Calculated properties

According to WC, Fe3 Pb1 Sn2 [#191] (remark: not the ground state) has a magnetic moment per atom of 1.06 μB per atom.
According to r2SCAN+rVV10, Ge2 Pb1 Sn1 Te6 [#149] (+1% biaxial strain in the (0001) plane) has a lattice parameter a of 7.304 Å, a c lattice constant of 7.345 Å, a theoretical density of 6.053 g/cm^3, an average distance from each atom to its closest neighbor of 2.665 Å, a shortest Te–neighbor distance in the first coordination shell of 2.589 Å and a longest Te bond length in the first coordination shell of 2.589 Å.
At the r²SCAN level, Mg2 P4 Si1 Sn1 [#82] (remark: doubtful) shows an effective mass of electrons of 0.48 m0.
At the HSE06+BSE level, AlN [R3m] (+1.6% uniaxial strain along [0001], other dimensions held) shows a refractive index at λ = 589 nm from the Bethe–Salpeter equation of 2.180. As measured, unstrained AlN (P63mc) has a refractive index of 2.15 (infrared).
According to GGA-PBEsol, Ag2 S4 Si1 Zn1 [#7] (+1.5% biaxial strain in the (010) plane) has a lowest zone-centre optic mode frequency (negative when imaginary) of 34.29 cm^-1, a relative permittivity εr (electronic contribution, averaged over directions) of 6.799 and a long-wavelength index of refraction (isotropic average) of 2.607.
According to r²SCAN, CaAuF5 [P-1] (+1% biaxial strain in the (001) plane, other dimensions held) has a static k value of 5.6.
At the r2SCAN+D3(BJ)-ATM level, Cd1 K2 S4 Sn1 [#121] (at 3 GPa) shows a calculated lowest direct band-gap energy E_dir of 2.832 eV.
According to r²SCAN, RbBaBO3 [C2/m] has a lowest zone-centre optic mode frequency (negative when imaginary) of -67.89 cm^-1, a relative permittivity εr (electronic contribution, averaged over directions) of 3.012 and a long-wavelength index of refraction (isotropic average) of 1.736.